Simulation summary

Au3Ge4InLa2 [P-4m2]; r²SCAN; hyperbolic bandwidth 0.00 eV; mean imaginary dielectric constant ε₂ due to interband transitions at wavelengths of 800 to 2500 nm 39
Bi2GaIn8 [C2/m]; r²SCAN; hyperbolic bandwidth 0.00 eV; mean imaginary dielectric constant ε₂ due to interband transitions at wavelengths of 800 to 2500 nm 88
Al2PuSi2 [Imma]; r²SCAN; hyperbolic bandwidth 0.00 eV; mean imaginary dielectric constant ε₂ due to interband transitions at wavelengths of 800 to 2500 nm 50
KYCu2Sb2 [P-3m1]; r2SCAN+rVV10; hyperbolic bandwidth 0.40 eV; mean imaginary dielectric constant ε₂ due to interband transitions at wavelengths of 800 to 2500 nm 1.9
Hf2N3Nb [C2/m]; r²SCAN; hyperbolic bandwidth 0.00 eV; mean imaginary dielectric constant ε₂ due to interband transitions at wavelengths of 800 to 2500 nm 38
BaNiRh2 [R-3m]; r²SCAN; hyperbolic bandwidth 0.40 eV; mean imaginary dielectric constant ε₂ due to interband transitions at wavelengths of 800 to 2500 nm 46
Ca4Ag2ZnGa [R-3m]; r²SCAN; hyperbolic bandwidth 0.00 eV; mean imaginary dielectric constant ε₂ due to interband transitions at wavelengths of 800 to 2500 nm 22
Al3In3Y2 [Pmmm]; r²SCAN; hyperbolic bandwidth 0.00 eV; mean imaginary dielectric constant ε₂ due to interband transitions at wavelengths of 800 to 2500 nm 21
GaNiRh2Sc4 [R-3m]; r²SCAN; hyperbolic bandwidth 0.00 eV; mean imaginary dielectric constant ε₂ due to interband transitions at wavelengths of 800 to 2500 nm 29
Ga4Sn4Sr [P42/nmc]; r²SCAN; hyperbolic bandwidth 0.00 eV; mean imaginary dielectric constant ε₂ due to interband transitions at wavelengths of 800 to 2500 nm 96
Au2CaPd [R-3m]; r²SCAN; hyperbolic bandwidth 0.00 eV; mean imaginary dielectric constant ε₂ due to interband transitions at wavelengths of 800 to 2500 nm 38
AgCa5Zn2 [I4/mcm]; r²SCAN; hyperbolic bandwidth 0.00 eV; mean imaginary dielectric constant ε₂ due to interband transitions at wavelengths of 800 to 2500 nm 35
Cu2MgPtSc4 [R-3m]; r²SCAN; hyperbolic bandwidth 0.00 eV; mean imaginary dielectric constant ε₂ due to interband transitions at wavelengths of 800 to 2500 nm 31
Hf5NbRh4 [P4/mmm]; r²SCAN; hyperbolic bandwidth 0.00 eV; mean imaginary dielectric constant ε₂ due to interband transitions at wavelengths of 800 to 2500 nm 41
In2La8Zn [C2/m]; r²SCAN; hyperbolic bandwidth 0.00 eV; mean imaginary dielectric constant ε₂ due to interband transitions at wavelengths of 800 to 2500 nm 48
Nb3Ta2W2 [C2/m]; r²SCAN; hyperbolic bandwidth 0.00 eV; mean imaginary dielectric constant ε₂ due to interband transitions at wavelengths of 800 to 2500 nm 36
Al3Rh7 [C2/m]; r²SCAN; hyperbolic bandwidth 0.00 eV; mean imaginary dielectric constant ε₂ due to interband transitions at wavelengths of 800 to 2500 nm 64
Mg3Ge2 [P43212]; r²SCAN; hyperbolic bandwidth 0.00 eV; mean imaginary dielectric constant ε₂ due to interband transitions at wavelengths of 800 to 2500 nm 49
AuSr2Zn2 [Amm2]; r²SCAN; hyperbolic bandwidth 0.00 eV; mean imaginary dielectric constant ε₂ due to interband transitions at wavelengths of 800 to 2500 nm 28
AuGa4Pt [P4/mmm]; r²SCAN; hyperbolic bandwidth 0.00 eV; mean imaginary dielectric constant ε₂ due to interband transitions at wavelengths of 800 to 2500 nm 25
Ca4Mg3Zn2 [C2/m]; r²SCAN; hyperbolic bandwidth 0.00 eV; mean imaginary dielectric constant ε₂ due to interband transitions at wavelengths of 800 to 2500 nm 45
La2MgCo [C2/m]; r²SCAN; hyperbolic bandwidth 0.00 eV; mean imaginary dielectric constant ε₂ due to interband transitions at wavelengths of 800 to 2500 nm 40
SrNi2Ga2 [P4/nmm]; r²SCAN; hyperbolic bandwidth 0.00 eV; mean imaginary dielectric constant ε₂ due to interband transitions at wavelengths of 800 to 2500 nm 40
AuBa2Ir3Sn4 [P-4m2]; r²SCAN; hyperbolic bandwidth 0.00 eV; mean imaginary dielectric constant ε₂ due to interband transitions at wavelengths of 800 to 2500 nm 37
LiPt [P-6m2]; r²SCAN; hyperbolic bandwidth 1.56 eV; mean imaginary dielectric constant ε₂ due to interband transitions at wavelengths of 800 to 2500 nm 16
Hf2Nb2Zn [I4/mmm]; r²SCAN; hyperbolic bandwidth 0.00 eV; mean imaginary dielectric constant ε₂ due to interband transitions at wavelengths of 800 to 2500 nm 34
Mg2Ag2Zn15 [R-3m]; r²SCAN; hyperbolic bandwidth 0.00 eV; mean imaginary dielectric constant ε₂ due to interband transitions at wavelengths of 800 to 2500 nm 66
Ag2ZnGaS4 [I-4]; r²SCAN; hyperbolic bandwidth 0.00 eV; mean imaginary dielectric constant ε₂ due to interband transitions at wavelengths of 800 to 2500 nm 4.8
Ba2In2Sn5 [P4/mmm]; r²SCAN; hyperbolic bandwidth 0.00 eV; mean imaginary dielectric constant ε₂ due to interband transitions at wavelengths of 800 to 2500 nm 49
Mg6Rh5In [Immm]; r²SCAN; hyperbolic bandwidth 0.00 eV; mean imaginary dielectric constant ε₂ due to interband transitions at wavelengths of 800 to 2500 nm 39
AuBa2GaZn6 [C2/m]; r²SCAN; hyperbolic bandwidth 0.00 eV; mean imaginary dielectric constant ε₂ due to interband transitions at wavelengths of 800 to 2500 nm 41
Au3Ga4La [P4/mmm]; r²SCAN; hyperbolic bandwidth 0.00 eV; mean imaginary dielectric constant ε₂ due to interband transitions at wavelengths of 800 to 2500 nm 34